DFT results

When NaWO3 (Pm-3m) is calculated with r2SCAN+U, the sizes of spin moments (with spin-orbit coupling, W) is 0.27 μB. We ran r2SCAN+U on Ba2MnSbO6 (I4/mmm, #139) and found that its sizes of spin moments (with spin-orbit coupling, Mn) is 3.38 μB and its net spin moment (with spin-orbit coupling) is 4.00 μB per formula unit.